Computed values

compound  space group  theory  mean atomic volume [Å^3/atom]
Sc6MoO12  R-3, No. 148  PET-OMAD-S (machine-learned potential)  11.2